When Nb on Hf's site next to a vacancy of O in monoclinic HfO2 (P21/c) (on the O site with 3 Hf neighbours at a mean 2.08 Å, net spin 1 μB at charge +2 and 0 μB at charge +1) is calculated with HISS (remark: a lower electronic state was found; from an extrapolated curve; such barriers missed their lab check, and real ones can be far lower), the classical electron capture barrier at charge +2 from the configuration coordinate diagram is 0.33 eV.